First-principles data

[scalar-relativistic CCSD(T)] isolated neutral Cl–As diatomic system, b = 0 trajectory on the lowest electronic state found, as a function of relative translational energy (remark: not checked against measurements): r_min at 1000 eV = 0.517 Å
[r2SCAN on r2SCAN+rVV10 geometries] am-SiO₂ with a surface OH concentration of 4.1 per nm², N atom (in C4H12N2Sn; bonded to 2 C and Sn; accepting an H bond from O) of the adsorbed product of the step O-H* + O-Sn(NMe2)3* → (O)2Sn(NMe2)2* + HNMe2 (earlier: Sn(NMe2)4 binds at O-H and loses NMe2 as HNMe2), surface coverage 0.69 nm⁻² (remark: one small patch, and a learned potential made the glass; the surface is metastable, as it has a lower form; the product may have lower forms): ground-state partial charge on N from Bader analysis = -1.23 e, final-state partial charge on N from Bader analysis, including the charge of the core hole = -1.16 e, gain in QTAIM electron population of the adsorbate due to the core hole (exaggerates the charge transfer) = 0.19
[r2SCAN] Re on W's site in amorphous W2N, mean over sites (remark: a learned potential made the glass): q_Bader(Re) = -0.32 e, Bader volume of Re = 17.5 Å3, atomic magnetic moment of Re = 0.0 μ_B, first-neighbour distance of the Re atom = 2.33 Å
[ωB97M-V//PBE0-D3(BJ)] gas-phase reaction CH3CHCHC(CH3)O → CH3CHCHCO + CH3: reaction enthalpy Δ_rH at T = 298 K = 353.0 kJ/mol
[LAK on r2SCAN geometries] Zn-site-doped InGaZnO₄ (R3m, Ti/(Ti + Zn) = 6.25 at.%, N_Ti = 7.7×10²⁰ cm⁻³), crystalline, Ga and Zn in distinct layers, ordered neutral dopants, lattice constants fixed at pristine r2SCAN values, SOC neglected (remark: not checked against measurements): theoretical E_g (undoped host) = 1.978 eV
[r2SCAN] Si₃N₄ (P6₃/m), β-Si₃N₄ type, [0001] tension, other stress components relaxed: smallest silicon–nitrogen separation at maximum stress between atoms that were neighbours at zero strain = 1.71 Å, largest separation of initially neighbouring silicon and nitrogen atoms at the highest stress reached = 1.93 Å
[PBEsol] MoSi₂, (1 1 1̄) face, C11b structure, unreconstructed, vicinal to (110), third lowest-energy edge termination in PBEsol at midway chemical potentials, whose least coordinated atom is Mo with 5 neighbours, with 1 fewer Si atom per period than the crystal and its terraces would have (remark: not checked against measurements): work function = 3.71 eV
[ωB97X-D3(BJ)] gas-phase adduct of MoO₂F₂ with N₂H₄ preceding protonolysis to MoO₂(NH₂NH)F and HF, multiplicity = 1: ΔS with respect to the free reactants at 298 K and 1 bar = -164.0 J/(mol K), sum of Hirshfeld charges on the atoms of the first reactant = -0.28 e
[r2SCAN] Pca21-phase HfO₂ with Ce on 12.5% of cation sites, the Ce dopants taking adjacent cation planes normal to the polar phase's c axis in succession, stress-free Hf₂₈Ce₄O₆₄ supercell, uniform polarization switching with interchange of the polar and nonpolar layers (remark: not checked against measurements): energy of the switched state relative to the initial state, with the dopant sites unchanged = 0.0 meV per formula unit, spontaneous polarisation along c, taken as half the switched charge = 46.5 μC/cm2
[RPBE//rev-vdW-DF2] ZnF₂(ads) on Ru(0001) (remark: the same calculation in rev-vdW-DF2 missed its lab check): chemisorption or physisorption energy (negative if bound) = -0.94 eV, formation energy referenced to solid Zn and gas-phase HF and H₂ = -0.78 eV
[PBE0-D3(BJ)] gaseous [YF3]2: dipole moment μ = 0.01 D, highest occupied molecular orbital (HOMO) energy = -10.81 eV, theoretical HOMO/LUMO gap, ΔE_H-L = 9.02 eV, zero-point vibrational energy = 30.1 kJ/mol, S°_298 = 451 J/(mol K), wavenumber of the strongest IR-active mode in the harmonic approximation = 599 cm-1
[r2SCAN-D4//ωB97X-D3(BJ)] gas-phase dissociative ionization e⁻ + AlH(OiPr) → AlH⁺ + OiPr + 2 e⁻ (remark: not checked against measurements): thermodynamic threshold energy at 0 K = 11.65 eV
[ωB97M-V//ωB97X-D3(BJ)] gas-phase RuFCl₂ fragmenting into RuFCl and atomic chlorine (remark: not checked against measurements): bond dissociation energy (BDE) at 0 K = 2.34 eV
[RPBE//r2SCAN+rVV10] otherwise H-terminated 4H-SiC(0001̄) with bilayer steps, reaction Si2H6(g) → SiH3* + SiH3* (dissociative adsorption; SiH3 goes to the C atom and SiH3 to the Si atom) at an atom of a step's edge and a top atom bonded to it (bare Si and bare C), 2.62 nm² supercell (remark: r2SCAN+rVV10 missed its lab check on barriers): E_a from the adsorbed state = 0.07 eV, saddle-point energy relative to the separated reactants = 0.37 eV, overall energy barrier (largest rise from any state to a later one) = 0.37 eV
[ωB97M-V/SMD//B3LYP-D4] scission of the Si-N bond of Si(OH)₃-NHSiH₃ (a Si3N4 model cluster) by H₂PO₄⁻ in aqueous solution, 3 added explicit waters, c(etchant) = 1 mol/L, along the associative path (remark: this method missed its lab check; ωB97M-V's Si-N barriers are far below those from measured etch rates): largest free energy barrier at 25 °C measured from the reactants or any preceding minimum = 60.9 kJ/mol, log10 of the Eyring rate constant per bond (s⁻¹) at 25 °C and 1 M etchant = 2.1, log10 k_Eyring (second order, per bond, k in L mol⁻¹ s⁻¹, dilute limit, 25 °C) = 2.1
[r2SCAN+rVV10 on rescaled rev-vdW-DF2 geometries] RuAl(110) slab with one Si atom substituted at the Ru site 4.2 Å below its Al/Ru-terminated surface (remark: the same calculation in rev-vdW-DF2 missed its lab check on pure metals; the slab may have a lower magnetic state): formation energy of substitutional Si on the Ru site (referenced to the elemental solids) = 0.71 eV
[PBEsol on r2SCAN+rVV10 geometries] unsupported (101) nanosheet comprising 8 cationic layers of m-Hf₀.₅Zr₀.₅O₂ (P21/c), Hf and Zr ordered on alternating planes, unpassivated (remark: not checked against measurements): E_surf (mean of both faces) = 1.68 J m⁻², total energy relative to the bulk m-phase (P21/c) = 537.7 meV per cation, magnitude of the vacuum-level offset between the two faces = 0.01 eV
[PBEsol ΔSCF on r2SCAN geometries] CaF2 (Fm-3m), vacancy of Ca next to interstitial H, charge -1, atom: F with 1 H at 1.11 Å, 1 F at 2.26 Å and 3 Ca at 2.48 to 2.53 Å, 1.1 Å from the defect (remark: such values missed their lab check, which had only other elements): F 1s XPS chemical shift relative to the defect-free host = 1.13 eV
[B2GP-PLYP-D3(BJ)//ωB97X-D3(BJ)] electron-attachment-induced cleavage of vapor-phase TaH₂Cl into neutral TaH₂ and the atomic chlorine anion (remark: not checked against measurements; a ground state's spin is unsure): thermodynamic threshold energy at 0 K = 1.80 eV
[TASK on r2SCAN+rVV10 geometries] short-circuited Pt/PbTiO₃/Pt heterostructure (tetragonal P4mm film, all layers (001)-oriented), 17 cation planes thick, ending in PbO, fcc Pt strained to fit the film, abrupt single-domain model, with Ca in place of all the outermost cations at its top interface, polarized toward the top interface (remark: the same calculation in HSE06 missed its lab check; carriers spilled into the film in r2SCAN+rVV10, so barriers and fields reflect a pinned band edge, not the interface): electron injection barrier at the electrode from which the polarization points away = 1.28 eV, E_C − E_F at the interface that the polarisation points towards = -0.36 eV, Schottky barrier for holes Φ_Bp (P away from the contact) = 1.18 eV, Φ_p (P pointing toward the interface) = 2.82 eV
[ωB97M(2)//PBE0-D3(BJ)] gas-phase reaction SiH3(NiPr2) + H2O → SiH2(NiPr2)(OH) + H2: reaction enthalpy ΔH_r at T = 298 K = -96.7 kJ/mol
[ωB97M-V//ωB97X-D3(BJ)] abstraction reaction In(CH₃)₃ + Cl → In(CH₂)(CH₃)₂ + HCl in the gas phase: enthalpy change of the reaction at 298 K = -12.4 kJ/mol, reaction Gibbs free energy (T = 100 °C, p = 1 bar) = -22.9 kJ/mol, reaction Gibbs free energy (T = 200 °C, p = 1 bar) = -26.4 kJ/mol, reaction Gibbs free energy (T = 300 °C, p = 1 bar) = -29.9 kJ/mol, reaction Gibbs free energy (T = 400 °C, p = 1 bar) = -33.5 kJ/mol
[r2SCAN-D4/SMD//B3LYP-D4] wet-etch step in which aqueous OH⁻ breaks the Ga-P bond of the GaP cluster model Ga(OH)₂(H₂O)-PH₂, 3 additional explicit water molecules, 1 M etchant, hydrolysis (remark: this method missed its lab check; the metal has fewer neighbors than in many solids, so may react far more easily than its film; the metal may hold too few waters; ωB97M-V's barriers on metals are below measured ones): largest free energy barrier at 25 °C measured from the reactants or any preceding minimum = 87.4 kJ/mol, log10 of the Eyring rate constant per bond (s⁻¹) at 25 °C and 1 M etchant = -2.5
[PBE0-D3(BJ)//ωB97X-D3(BJ)] the gas-phase dissociative electron attachment e⁻ + TaHF → TaF⁻ + H (remark: not checked against measurements; a ground state's spin is unsure): thermodynamic threshold energy at 0 K = 2.22 eV